Computed values

the reaction Si3H8* → SiH3SiHSiH3* + H* on Ni/Si-terminated NiSi(111) precovered with 6.9 Cl per nm², 1.16 nm² cell | r²SCAN+rVV10//rev-vdW-DF2 (remark: the same calculation in rev-vdW-DF2 missed its lab check on clean surfaces' barriers; the layer rearranges into a higher form than its reference, and a lower one may exist; no saddle was found on the path) | ΔE from the separately adsorbed products to the top of the proposed path 1.12 eV
HI* dissociation into H* and I* on CH2CHCH2-covered Ir(111) (CH2CHCH2 coverage 2.9 nm⁻²), A = 1.03 nm² | RPBE//rev-vdW-DF2 (remark: no saddle, as the path falls straight to the products) | ΔE from the separately adsorbed products to the top of the proposed path 1.28 eV
O-O bond scission in adsorbed O2 to give 2 O* on Rh(111) precovered by 6.0 P nm⁻², A = 1.01 nm² | RPBE//rev-vdW-DF2 (remark: no saddle, as the path falls straight to the products; a reactant or product has no intact minimum) | ΔE from the separately adsorbed products to the top of the proposed path 3.82 eV | highest energy on the proposed pathway, relative to the vapor-phase reactant -0.65 eV
formation of Al(CH3)2* and H* from AlH(CH3)2* on the Al/Ir-terminated IrAl(110) slab with Al preadsorbed at an areal density of 3.9 nm⁻², A = 1.02 nm² | optB88-vdW//rev-vdW-DF2 (remark: the same calculation in rev-vdW-DF2 missed its lab check on clean surfaces' barriers; no saddle was found on the path) | ΔE from the separately adsorbed products to the top of the proposed path 1.10 eV | highest energy on the proposed pathway, relative to the vapor-phase reactant -1.54 eV
Si2H6* → SiH3SiH2* + H* elementary reaction on Si-terminated PtSi ((011) facet, axes b < a < c) with an Pt precoverage of 17.7 per nm², A = 1.58 nm² | r²SCAN+rVV10//rev-vdW-DF2 (remark: the same calculation in rev-vdW-DF2 missed its lab check on clean surfaces' barriers; a pose with a barely broken bond is lower; an adsorbed state may be short-lived; no saddle, as the path falls straight to the products; a reactant or product has no intact minimum) | ΔE from the separately adsorbed products to the top of the proposed path 1.53 eV
the reaction AlH(CH3)2* → AlH(CH3)* + CH3* on Al/Rh-terminated RhAl(110) precovered with 5.9 Cl per nm², 1.01 nm² cell | RPBE//rev-vdW-DF2 (remark: the layer rearranges into a higher form than its reference, and a lower one may exist; no saddle, and the path may rise further) | ΔE from the separately adsorbed products to the top of the proposed path 0.51 eV | highest energy on the proposed pathway, relative to the vapor-phase reactant -0.56 eV